Calculated properties

Crystal & Symmetry & Functional & Volume [Å³/atom] \\
\hline
ZnSc2GeO6 & P-1 & r2SCAN+U & 11.1 \\